When the (1 1 0) face of Mo$_8$Ru (I4/mmm) (13.2 Å thick layer) is calculated with r2SCAN+SOC (remark: doubtful: it includes the strain energy of another functional's geometry), the surface energy σ is 3.08 J m-2.
When a V$_{Ir}^{0}$ center in Sc$_3$Ir$_2$Cu (Cmmm) (calculated in a cell of 24 atoms) is calculated with LDA, the average DOS within approximately ±0.4 eV of the Fermi level is 0.603 states/eV per atom.
We ran r2SCAN on Sc$_4$SnSe$_3$ (Cmmm) and found that its average DOS within approximately ±0.4 eV of the Fermi level is 0.454 states/eV per atom.
We ran r2SCAN on a Ba$_{La}$ center in La$_2$PdCu$_3$As$_4$ (P$\bar{4}$m2) (1-in-8 replacement) and found that its lattice constant a is 4.378 Å, its c-axis lattice parameter is 9.849 Å, its average bond length at the dopant site (18 nearest neighbors) is 3.387 Å and its lattice volume change on a per-atom basis is 0.945 %.